Simulation summary

formula & symmetry & system & functional & remark & substitutional energy [eV] \\
\hline
CdHg4Se3Te2 & C2 & Bi_Se defect (site 1 of 3), 1 in 9 & r2SCAN+D3(BJ)+SOC & doubtful: it includes the strain energy of another functional's geometry & 1.43 \\
AuHfIn & P-6m2 & Ge_In defect, 1 in 12 & WC & doubtful: it includes the strain energy of another functional's geometry & -0.36 \\